DFT results

* Pt7Cu (space group Fm-3m), palladium atom occupying a copper lattice site (Pd_{Cu}), 1 out of 4: MACE-MPA-0 (machine-learned potential) energy of substitution 0.50 eV
* Ni3Si (space group Pm-3m), Rh substituting for Ni, 1 in 24: r2SCAN+rVV10 energy of substitution 0.23 eV
* Sc3GaO6 (space group R-3), hafnium atom occupying a scandium lattice site (Hf_{Sc}), 1 out of 12: r2SCAN+rVV10 energy of substitution 2.16 eV
* RuO2 (space group Pa-3), Ni substituting for Ru, 1 in 16: PBEsol energy of substitution 0.95 eV
* Zr4NbNi5Sn5 (space group R3m), cadmium atom occupying a tin lattice site (Cd_{Sn}) (site 5 of 5), 1 out of 15: PET-MAD-S 1.6 (machine-learned potential) energy of substitution 1.69 eV
* LaY3O6 (space group R3), Lu substituting for La, 1 in 4: r2SCAN+D3(BJ) (remark: doubtful: it includes the strain energy of another functional's geometry) energy of substitution -0.22 eV
* Ca2CoNiN2 (space group Pmmm), iron atom occupying a cobalt lattice site (Fe_{Co}), 1 out of 4: r2SCAN (remark: doubtful: the cells may be in different spin or electronic states, so their differences needn't come from the stated change) energy of substitution -0.70 eV
* In5As3S3 (space group Pm), cadmium atom occupying an indium lattice site (Cd_{In}) (next to 4 As), 1 out of 15: r2SCAN energy of substitution 1.08 eV
* Cu2CdSiS4 (space group Pmn21), Ti substituting for Cd, 1 in 4: r2SCAN+rVV10 (remark: doubtful: it includes the strain energy of another functional's geometry) energy of substitution -0.57 eV
* HfAu2In (space group Fm-3m), Mg substituting for In, 1 in 8: rev-vdW-DF2 (remark: doubtful: it includes the strain energy of another functional's geometry) energy of substitution -1.00 eV
* Mg5Ni (space group P-62m), Sn substituting for Mg (next to 10 Mg and 2 Ni), 1 in 30: LDA (remark: doubtful: it includes the strain energy of another functional's geometry) energy of substitution -0.70 eV
* Mg2Rh5GaB2 (space group P4/mbm), Pb substituting for Ga, 1 in 4: PET-OMat-S (machine-learned potential) energy of substitution 2.13 eV
* Sr2Cu3Ga4Ge (space group P-4m2), Sn substituting for Ge, 1 in 4: BEEF-vdW (remark: doubtful: it includes the strain energy of another functional's geometry) energy of substitution 0.07 eV
* Bi3SbS2Te4 (space group Pm), germanium atom occupying an antimony lattice site (Ge_{Sb}), 1 out of 4: r2SCAN+D3(BJ) (remark: doubtful) energy of substitution 0.39 eV
* ordered In0.75Ga0.25P (space group P-4m2), germanium atom occupying a gallium lattice site (Ge_{Ga}), 1 out of 4: r2SCAN (remark: doubtful) energy of substitution 1.54 eV
* CaAg2In5 (space group Immm), copper atom occupying a silver lattice site (Cu_{Ag}), 1 out of 6: HSE06 energy of substitution 0.04 eV